ωB97X-D3(BJ) predicts that the transition state of the gas-phase silylation HfF4 + SiHCl3 → Hf(SiCl3)F3 + HF (singlet path) has a distance between the Hf and F atoms of the bond being broken of 2.23 Å, a breaking-bond Hf-F MBO of 0.37, a distance between the H and Si atoms of the bond being broken of 1.98 Å, a breaking-bond H-Si MBO of 0.29, a Hf···Si separation in the nascent bond of 2.89 Å and a Mayer bond order between the bond-forming Hf and Si atoms of 0.37.